Simulation summary

TASK on r2SCAN geometries predicts that InGaZnO4 (R3m) with Re on 11.1% of the Zn sites (1.4×10²¹ cm⁻³) (crystal with Ga and Zn in separate layers, periodic array of neutral dopants, at the undoped r2SCAN lattice, site symmetry 1, no spin-orbit coupling) (remark: not checked against measurements; another form is close in energy, and other methods may prefer it) has a theoretical mean energy of the fourth-lowest majority-spin impurity band in the gap (above the valence band edge) of 2.19 eV, a theoretical bottom of the fourth-lowest majority-spin impurity band in the gap (above the valence band edge) of 2.13 eV, a theoretical top of the fourth-lowest majority-spin impurity band in the gap (above the valence band edge) of 2.24 eV, a filling of the fourth-lowest majority-spin impurity band in the gap of 100 %, a share on Re of the fourth-lowest majority-spin impurity band in the gap of 64 % and a share on Re's neighbors of the fourth-lowest majority-spin impurity band in the gap of 25 %.